{"compound": "hexagonal ErWB4", "space_group": "P6/mmm", "method": "Boltzmann equation in r2SCAN", "share of the lattice thermal conductivity that is tunnelling between modes at 300 K by the Boltzmann equation in r2SCAN [%]": 0.41, "mean width of the phonons, as a share of their frequency, at 300 K by the Boltzmann equation in r2SCAN [%]": 0.43}
{"compound": "rhombohedral CrTi3(PO4)6", "space_group": "R3", "method": "Boltzmann equation in r2SCAN", "share of the lattice thermal conductivity that is tunnelling between modes at 300 K by the Boltzmann equation in r2SCAN [%]": 65.36, "ratio of the lattice thermal conductivity in r2SCAN at 300 K in the best direction to that in the worst": 1.1, "lattice thermal conductivity in r2SCAN at 300 K in the worst direction [W/(m K)]": 1.32, "mean width of the phonons, as a share of their frequency, in r2SCAN at 300 K [%]": 6.2, "mean lattice thermal conductivity at 300 K by the Boltzmann equation in r2SCAN [W/(m K)]": 1.37}